ZrHf2C2 (Immm, #71) | r²SCAN | mean atomic volume: 15.2 Å³ per atom
ZnPbF6 (R-3, #148) | HSE06+BSE | exciton binding energy (lowest direct state): 0.997 eV | BSE refractive index at 589 nm: 1.742
In3AlSb3As (Pmm2, #25) | PET-OMat-S (machine-learned potential) (remark: without LO-TO splitting) | highest-frequency Γ mode without LO–TO splitting: 299 cm⁻¹
Ba3HgN2O (P4/mmm, #123) | r²SCAN | formation energy: -1.10 eV/atom
VCrIr3Mn3 (P-6m2, #187), uniaxial [11-20] strain of +2% | PBEsol | mean lateral strain ε_lat: -0.555 %
Sc4GaAlN6 (Amm2, #38) | TM | hole conductivity effective mass (directional harmonic mean): 0.342 m0
Mg2Sc2MoWO8 (C2/m), +1.5% uniaxial strain along [010] | LC-ωPBE (remark: not the ground state) | magnetization M: 0.00 Bohr magnetons per atom
Y3In (P4/mmm, #123) | LDA | average DOS within approximately ±0.2 eV of the Fermi level: 1.180 states/eV per atom | average electron speed at the Fermi level: 2.302 10⁵ m/s